Computed values

Cl diffusion along the Cu(111)/Al-terminated α-Al2O3(0001) coincidence interface (13:4 coincidence cell, rotation angle 13.9°, Al2O3 strained by -4.2% and -4.2%) was studied in DFT-PBEsol (remark: the same calculation in r2SCAN missed its lab check; an idealized interface; the cell's two interfaces act on each other across the thin layer), where its energy of the substitutional Cl above the most stable state of Cl there equals 0.32 eV.